Computed values

| formula | symmetry | system | theory | remark | result |
|---|---|---|---|---|---|
| amorphous In-Ga-Zn oxide (In:Ga:Zn = 1:3:2) | - | O atom (of a hydroxyl; neighbours Zn at 2.01 Å (which has 4 O), Ga at 2.03 Å (4 O); H at 0.984 Å; 0.98 Å from the defect) at interstitial H (charge -1; as a hydroxyl; nearest metals Zn at 2.6 Å, Ga at 2.6 Å, Ga at 2.7 Å, In at 3.3 Å and In at 3.3 Å) | r2SCAN | such values missed their lab check; a learned potential made the glass; metals trap two of the electrons, and in HSE06 such forms are almost never as stable as charge +1 | ¹⁷O NMR quadrupolar coupling parameter C_Q -5.55 MHz; quadrupolar asymmetry 0.59 |
| β-Si3N4 | P63/m | vacancy–aluminum defect pair (Va_N–Al_Si), charge -1, spin 1/2, on the N site with 3 Si at a mean 1.73 Å, about Cs symmetry, nucleus: Si with 3 N at 1.76 to 1.78 Å, with the most spin | DD-PBE0 on HSE06 geometries | the isotropic part lacks core polarization | isotropic hyperfine constant a(²⁹Si) -732 MHz; anisotropic ²⁹Si hyperfine constant b (A∥ = a + 2b) -34.5 MHz |
| gaseous InEt2Cl | - | name: chlorodiethylindium | ωB97M-V//ωB97X-D3(BJ) | - | weight of C-centered 2p orbitals in the vertical-ionization hole orbital 68 %; weight of H-centered 1s orbitals in the vertical-ionization hole orbital 11 %; weight of In-centered 5p orbitals in the vertical-ionization hole orbital 8 %; weight of Cl-centered 3p orbitals in the vertical-ionization hole orbital 7 %; RMS radius of the orbital vacated by vertical ionization 2.4 angstrom |
| bond-cleaving attack of HF on the Si–O bond of the Si cluster model SiH(SiH3)2-OH in water | - | 3 extra explicit H2O, [etchant] = 1 M, associative pathway | ωB97M-V/C-PCM//B3LYP-D4 | this method missed its lab check; in ωB97M-V/SMD it lies below a neighboring minimum, so is no barrier from that side | first transition-state Gibbs energy referenced to infinitely separated reactants (silicon–fluorine bond formation and 2 hydrogen transfers, 25 °C) 63.8 kJ/mol; Gibbs free energy ΔG at 25 °C of the second transition state, involving cleavage of the Si–O bond and 2 hydrogen transfers, referenced to infinitely separated reactants 66.9 kJ/mol |
| amorphous In-Ga-Zn oxide (In:Ga:Zn = 2:2:1) | - | O atom (bonded to 1 In, 1 Ga and 1 Zn at 1.87 to 2.19 Å), defect-free, quenched sample 4 | r²SCAN with semicore states | such values missed their lab check; a learned potential made the glass | ¹⁷O NMR quadrupolar coupling parameter C_Q 4.29 MHz |
| SiH2(NEt2)2 adsorbed on amorphous Al2O3 with 7.2 OH per nm² | - | not dissociated, surface concentration 0.45E14 cm-2 | rev-vdW-DF2//r²SCAN+rVV10 | not checked against measurements; one small patch, and a learned potential made the glass; the surface is metastable, as it has a lower form | Ead (negative values indicate attraction to the surface) -1.17 eV |
| amorphous indium gallium zinc oxide (In:Ga:Zn = 2:3:1 in atomic ratio) with interstitial oxygen | - | at a site where it rests at charge 0 as a peroxide ion, with O bonded to Ga at 1.94 Å, In at 2.25 Å, Ga at 2.29 Å, and O bonded to In at 2.21 Å, In at 2.35 Å | HSE06 | a learned potential made the glass; not checked against measurements, and a related check on crystals missed; a single hole may be bound too weakly; one site in one model; a lower form of another sort isn't counted | (−1/0) thermodynamic transition level below the conduction band edge 0.48 eV; (−2/−1) thermodynamic transition level below the conduction band edge 1.62 eV; (−1/0) thermodynamic transition level above the valence band edge 2.02 eV; (−2/−1) thermodynamic transition level above the valence band edge 0.88 eV |
| amorphous InGaZnO4 | - | O atom (neighbours Ga at 1.97 Å (which has 4 O), Ga at 1.99 Å (4 O), Ga at 2.02 Å (4 O), Zn at 2.20 Å (5 O); 2.43 Å from the defect) at an O vacancy (charge +2; the missing O was bonded to 1 Ga and 2 Zn; nearest metals Zn at 1.9 Å, Ga at 2.1 Å, Zn at 2.6 Å, Zn at 2.8 Å and Zn at 3.3 Å), 1 eV broadening, energy scale calibrated to ZnO's measured peak | r²SCAN with half a core hole | such values missed their lab check; a learned potential made the glass | onset energy of the oxygen K-edge NEXAFS spectrum at the 0.25 Mb level 532.48 eV; O K-edge XAS intensity-weighted average energy (IWAE, 528–548 eV) 538.89 eV; E_peak (O K-edge XAS, peak 1 of 3) 534.4 eV; O K-edge NEXAFS peak energy (2nd peak out of 3) 539.3 eV; O K-edge XANES peak position (peak 3 of 3) 543.2 eV |
| electron-induced breakup of a free Nb(O)H3 molecule into structurally rearranged Nb(O)H2⁺, a neutral hydrogen atom and 2 outgoing electrons | - | - | r²SCAN-D4//ωB97X-D3(BJ) | not checked against measurements; a ground state's spin is unsure | thermochemical threshold at 0 K 10.89 eV |
| InP:Si (F-43m, N_Si = 6.1×10²⁰ cm⁻³, 3.12% of In sites) | - | ordered doping with neutral centers, lattice parameters constrained to undoped r2SCAN+rVV10 values, excluding spin-orbit coupling | r2SCAN | not checked against measurements | computed host bandgap before doping 1.076 eV |
| alpha-quartz SiO2 | - | rhenium on the silicon site | DD-RSH-CAM | - | nearest-neighbour Re–O distance, charge state -3 1.93 angstrom; displacement of Re from the lattice site in charge state -3 0.77 angstrom |
| gas-phase reaction MoO2Cl2(py) → MoO2Cl2 + pyridine | - | py: pyridine | a collision-limit estimate on PBE0-D3(BJ) | not checked against measurements | maximum possible log10 k∞ at 200 °C, k∞ in s⁻¹ 10.3; maximum possible log10 k∞ at 300 °C, k∞ in s⁻¹ 11.8; maximum possible log10 k∞ at 400 °C, k∞ in s⁻¹ 12.8 |
| Mo | Im-3m | H in an interstitial site at the coherent twin boundary with (112) twin plane | RPBE on r²SCAN geometries | not checked against measurements | segregation energy at the lowest-energy site in the fault (negative = bound) -0.514 eV |
| reaction CH3C(O)OOH + Si(OH)3(SnH3) → CH3COOH + Si(OH)3(OSnH3) in aqueous solution | - | 1 M undissociated species in pure water, implicit solvent only | PBE0-D3(BJ)/SMD//B3LYP-D4 | checked against only a few measurements | reaction free energy at 25 °C -448.5 kJ/mol |
| InGaZnO4 (space group R3m) doped with 1.4×10²¹ cm⁻³ W on 11.1% of the Zn sites | - | Ga/Zn layer-ordered crystal, periodic neutral dopants on Cs sites, pristine r2SCAN cell, no SOC | HSE06 on r²SCAN geometries | not checked against measurements | height of the Fermi level above the conduction band bottom in the undoped crystal with the same free-electron density and a uniform neutralising background 2.001 eV |
| Y-doped wurtzite GaN with Y on 16.7% of cation sites | - | (0001) epitaxial film, -1% biaxial strain, alloy modeled by one Ga40Y8N48 SQS | LDA | not checked against measurements | thickness coupling coefficient kt² 4.0 % |